Calculated properties

Calculations on NbO-type WN (110) (9.6 Å film) with rMS-RPBEl yield a density of states within about 0.2 eV of the Fermi level of 0.412 states/eV per atom.
Calculations on CaZnIn (10-10) (P-62m, hexagonal) (18.8 Å film) with r2SCAN meta-GGA yield a density of states within about 0.2 eV of the Fermi level of 0.515 states/eV per atom.
With HISS, we obtain for the (100) surface of YbFe2Ge2 (I4/mmm) (7.7 Å film) a density of states within about 0.2 eV of the Fermi level of 0.283 states/eV per atom and a spin polarisation near the Fermi level of 8.78 %.
With GGA-PBEsol, we obtain for Y3CTe (Cmcm, orthorhombic) a density of states within about 0.2 eV of the Fermi level of 0.815 states/eV per atom, a shear modulus (Hill average) of 53.45 GPa, a Young's modulus (Hill average) of 131.2 GPa, a Poisson's ratio (Hill average) of 0.227, a longitudinal speed of sound in a polycrystal of 5.032 km/s and a transverse speed of sound in a polycrystal of 2.991 km/s.
With GGA-PBEsol, we obtain for the (101) surface of SrCa2Au3 (P4/mmm) (10.3 Å film) a density of states within about 0.2 eV of the Fermi level of 0.639 states/eV per atom.
With r2SCAN meta-GGA, we obtain for ZrRhAu (110) (I4mm, tetragonal) (12.1 Å film) a density of states within about 0.2 eV of the Fermi level of 0.564 states/eV per atom.
With r2SCAN meta-GGA, we obtain for La6In2Al (10-10) (P-62m, hexagonal) (7.3 Å film) a density of states within about 0.2 eV of the Fermi level of 1.429 states/eV per atom.
Calculations on Sc3PdNi2 (101) (P4/mmm, tetragonal) (12.0 Å film) with r2SCAN+rVV10 yield a density of states within about 0.2 eV of the Fermi level of 0.696 states/eV per atom.
With GGA-PBEsol, we obtain for Al2AsSb (010) (Amm2, orthorhombic) (8.1 Å film) a density of states within about 0.2 eV of the Fermi level of 0.425 states/eV per atom.
With r2SCAN meta-GGA, we obtain for Pd2Au6Al (C2/m) a density of states within about 0.2 eV of the Fermi level of 0.297 states/eV per atom.
Calculations on ScTa4Fe5 (110) (P4/mmm, tetragonal) (8.6 Å film) with r2SCAN meta-GGA yield a density of states within about 0.2 eV of the Fermi level of 0.829 states/eV per atom, a spin polarisation near the Fermi level of 5.13 % and a largest spin moment on one atom of 2.375 μB.
Calculations on TiTa2Mo (Immm, orthorhombic) with HISS+SOC yield a density of states within about 0.2 eV of the Fermi level of 0.808 states/eV per atom and a mean Fermi velocity of 4.362 10⁵ m/s.
With GGA-PBEsol, we obtain for La8Zn (110) (I4/mmm, tetragonal) (15.1 Å film) (remark: doubtful) a density of states within about 0.2 eV of the Fermi level of 1.490 states/eV per atom.
Calculations on Sn2AsTe (R3m, rhombohedral) with SCAN+rVV10 yield a density of states within about 0.2 eV of the Fermi level of 0.496 states/eV per atom and a mean Fermi velocity of 6.025 10⁵ m/s.
Calculations on NiAu4Cu5 (110) (P4/mmm, tetragonal) (7.9 Å film) with r2SCAN meta-GGA yield a density of states within about 0.2 eV of the Fermi level of 0.393 states/eV per atom.
With mBEEF, we obtain for NbCo (010) (Pnma, orthorhombic) (7.9 Å film) a density of states within about 0.2 eV of the Fermi level of 0.991 states/eV per atom.
With mBEEF, we obtain for Ru3Pt2Ag (010) (Cm, monoclinic) (8.1 Å film) a density of states within about 0.2 eV of the Fermi level of 1.250 states/eV per atom.
With HSE06 hybrid DFT, we obtain for NdNiSb2 (P4/nmm, tetragonal) a density of states within about 0.2 eV of the Fermi level of 0.463 states/eV per atom, a spin polarisation near the Fermi level of -8.59 % and a largest spin moment on one atom of 3.050 μB.
Calculations on La2Pd6Zn (0001) (P-3m1, trigonal) (11.7 Å film) with r2SCAN+SOC yield a density of states within about 0.2 eV of the Fermi level of 0.171 states/eV per atom.
With r2SCAN+SOC, we obtain for the (11-20) surface of Ti2GaC (R-3m) (6.1 Å film) a density of states within about 0.2 eV of the Fermi level of 0.740 states/eV per atom.
Calculations on a (110)-cut slab of MnRhTe (about 11 Å thick (on the ordered crystal's own axes), with Cd for the outermost Mn) with HSE06 hybrid DFT yield a density of states within about 0.2 eV of the Fermi level of 0.392 states/eV per atom, a spin polarisation near the Fermi level of 18.31 % and a largest spin moment on one atom of 4.246 μB.
Calculations on TiNi2Cu (110) (P4/mmm, tetragonal) (8.6 Å film) with GGA-PBEsol yield a density of states within about 0.2 eV of the Fermi level of 0.522 states/eV per atom.
With GGA-PBEsol, we obtain for BaSr8Ca4 (100) (I4/m, tetragonal) (22.1 Å film) a density of states within about 0.2 eV of the Fermi level of 1.344 states/eV per atom.
With GGA-PBEsol, we obtain for ScZr2P (001) (Cmcm, orthorhombic) (12.5 Å film) a density of states within about 0.2 eV of the Fermi level of 1.026 states/eV per atom.
Calculations on the (010) surface of Ta3Al (Cmcm) (14.2 Å film) with GGA-PBEsol yield a density of states within about 0.2 eV of the Fermi level of 0.797 states/eV per atom.
Calculations on Ti2TaNbC4 (110) (P4mm, tetragonal) (11.0 Å film) with r2SCAN+SOC yield a density of states within about 0.2 eV of the Fermi level of 0.285 states/eV per atom.
With r2SCAN meta-GGA, we obtain for LaTa2Fe3 (P4/mmm, tetragonal) a density of states within about 0.2 eV of the Fermi level of 0.700 states/eV per atom.
With vdW-DF-C09, we obtain for a (110)-cut slab of Ca3Ga4Si2 (about 8 Å thick (on the ordered crystal's own axes)) a density of states within about 0.2 eV of the Fermi level of 0.506 states/eV per atom.
With MVS, we obtain for the (001) surface of Zr2AuC (Cmcm) (9.3 Å film) a density of states within about 0.2 eV of the Fermi level of 0.717 states/eV per atom.
Calculations on Ba3Al2Sn2 (Immm, orthorhombic) with r2SCAN+SOC yield a density of states within about 0.2 eV of the Fermi level of 0.328 states/eV per atom.
With r2SCAN+rVV10, we obtain for Ti3MoAl2 (11-20) (P-3m1, trigonal) (8.9 Å film) a density of states within about 0.2 eV of the Fermi level of 0.901 states/eV per atom.
With GGA-PBEsol, we obtain for Ta2PtAl3 (10-10) (P63/mmc, hexagonal) (4.5 Å film) a density of states within about 0.2 eV of the Fermi level of 1.018 states/eV per atom.